First-principles data

## MoPAs in Cmc21, (010) surface, 17.3 Å film
r2SCAN meta-GGA results
mean density of states in a window of roughly ±0.2 eV centred on E_F: 0.263 states/eV per atom